Simulation summary

tetragonal Nb₂RhCo₂ (100) surface in P4/mbm, t_film = 13.5 Å by PBEsol => vacuum work function 4.15 eV
hexagonal Y₆RuSb₂ (101̄0) surface in P6̄2m, t_film = 7.0 Å by WC => vacuum work function 2.39 eV
triclinic Ag₄Cu₅ (001) surface in P1̄, t_film = 11.6 Å by HSE06 => vacuum work function 3.96 eV
cubic V₃Ir (110) surface in Fm3̄m, t_film = 6.3 Å by HISS+SOC => vacuum work function 4.85 eV
monoclinic Ba₂AgIn₂ (010) surface in C2/m, t_film = 7.8 Å by HSE06 => vacuum work function 2.41 eV
tetragonal YScAs (100) surface in P4/nmm, t_film = 4.1 Å by HSE06 => vacuum work function 3.37 eV
tetragonal Ag₃Cu (100) surface in P4/nmm, t_film = 5.7 Å by r2SCAN+SOC => vacuum work function 4.22 eV
TaPt₂, (001) thin film, ~8 Å slab cut parallel to the {11-20} planes of the hexagonal parent structure by r²SCAN => vacuum work function 4.19 eV
tetragonal Ba₂Ag (101) surface in I4/mmm, t_film = 11.7 Å by N12 => vacuum work function 2.07 eV
HfFePtAl in F-43m, (110) surface, 10.9 Å film by HSE06 (remark: doubtful) => vacuum work function 4.62 eV
Ti5Pd in Cmmm, (100) surface, 8.7 Å film by HSE06 => vacuum work function 4.27 eV
orthorhombic Sc₃NiCu₂ (010) surface in Cmmm, t_film = 6.7 Å by PBEsol => vacuum work function 3.53 eV